First-principles data

antiparallel bilayer of CdI2-type PbCl2 on InSe in AbbA CbA stacking, anion positions in capital letters, lowest plane first, strained to remove the lattice mismatch | rev-vdW-DF2 (remark: not checked against measurements; sensitive to the choice of valence shells) | total energy minus that of the AbbA BaC structure: -0.83 meV per unit cell | interlayer gap Δz between the interfacial atomic planes: 2.915 angstrom
antiparallel bilayer of SnS2 on GaSe midway between AbbA BaC and AbbA CbA stacking, anion positions in capital letters, lowest plane first, strained to remove the lattice mismatch | optB86b-vdW (remark: not checked against measurements; sensitive to the choice of valence shells) | total energy minus that of the AbbA BaC structure: 14.97 meV per unit cell | interlayer gap Δz between the interfacial atomic planes: 3.195 angstrom